N substituting for O complexed with N substituting for O in cubic Sc$_2$O$_3$ (Ia-3) (q = +1, point group C2) was studied in RPBE at r2SCAN's lattice, where its length of the defect's N-N bond equals 1.372 Å.
Within HSE06 hybrid DFT, a N-on-B antisite complexed with Mg substituting for B in hexagonal BN (charge state +2, C1 symmetry, experimental lattice parameters) is found to have a nitrogen–nitrogen bond distance (shortest in the defect centre) of 1.268 Å.
N substituting for O complexed with N substituting for O in MgO (C2v-symmetric defect, net charge +3) was studied in r2SCAN meta-GGA, where its length of the defect's N-N bond equals 1.192 Å and its total magnetic moment (spin contribution) equals 1 Bohr magnetons.